compound	symmetry	system	functional	remark	calculated smallest direct gap [eV]
Br3F	Cmc21	at 6 gigapascals	r²SCAN+D3(BJ)	-	1.715
Hf3STe3Se2	P1	-	HISS	doubtful	1.713